{"formula": "monoclinic YLuGe2O7", "sg": "No. 5", "case": "neutral hydrogen at an interstitial site (H_i), vs. pure elements, 33 atoms/cell", "xc": "hybrid DFT (HSE06)", "remark": "doubtful: it includes the strain energy of another functional's geometry", "ΔEf [eV]": 2.8}
{"formula": "cubic ordered Hf0.75Zr0.25C", "sg": "No. 221", "case": "neutral carbon-site vacancy (V_C) (next to 4 Hf and 2 Zr), vs. pure elements, 32 atoms/cell", "xc": "DFT (r2SCAN)", "ΔEf [eV]": 1.6}
{"formula": "orthorhombic Ga5N2P2As(100) slab", "sg": "No. 44", "case": "7.3 Å thick layer", "xc": "hybrid DFT (HSE06)", "calculated direct gap Eg,dir [eV]": 1.127}
{"formula": "monoclinic SrGe2I3Br3", "sg": "No. 8", "xc": "rev-vdW-DF2", "volume per atom [Å³/atom]": 35}
{"formula": "tetragonal LaAu4Ag2", "sg": "No. 139", "xc": "r²SCAN-L", "average DOS within approximately ±0.4 eV of the Fermi level [states/eV per atom]": 0.470}
{"formula": "trigonal ordered Hf0.6Ti0.4Se1.8Te0.2", "sg": "No. 156", "case": "neutral titanium-site vacancy (V_Ti) (next to 6 Se), vs. pure elements, 45 atoms/cell", "xc": "DFT (r2SCAN)", "remark": "doubtful: it includes the strain energy of another functional's geometry", "ΔEf [eV]": 5.1}
{"formula": "hexagonal Ca3Mg3In2", "sg": "No. 189", "xc": "hybrid DFT (HSE06)", "average DOS within approximately ±0.4 eV of the Fermi level [states/eV per atom]": 0.467}
{"formula": "trigonal ordered Ga0.5Al0.5BN2", "sg": "No. 156", "case": "lead atom occupying a gallium lattice site (Pb_Ga) (site 2 of 2), 25% Pb substitution", "xc": "DFT (r2SCAN)", "lattice constant a [Å]": 2.880, "unit-cell parameter c [Å]": 19.48, "average distance from the impurity site to the 4 nearest atoms [Å]": 2.271, "relative variation of the volume per atom [%]": 4.332}